Computed values

Formula & Case & Theory & Remark & Core-level C 1s binding-energy shift (relative to C bonded to 2 H and 2 C in gaseous BuPO3H2, 1.52 and 1.53 Å from its heavy neighbours) [eV] & Initial-state part of the C 1s shift (relative to C bonded to 2 H and 2 C in gaseous BuPO3H2, 1.52 and 1.53 Å from its heavy neighbours) [eV] & Final-state (screening) part of the C 1s shift (relative to C bonded to 2 H and 2 C in gaseous BuPO3H2, 1.52 and 1.53 Å from its heavy neighbours) [eV] \\
\hline
α-cristobalite SiO2(101) surface with 4.9 single silanol groups per nm² & C atom (in a molecule with no bond to the surface; bonded to 2 H and 2 C; C-C 1.53 Å) of intact adsorbed BuPO3H2, surface coverage 0.61 nm⁻² & r2SCAN ΔSCF on r2SCAN+rVV10 geometries & not checked against measurements & -0.10 & 0.37 & -0.47 \\